{"compound": "Co7Ti4Ge6", "space_group": "Im-3m", "method": "r2SCAN", "average volume per atom [Å³ per atom]": 12.9}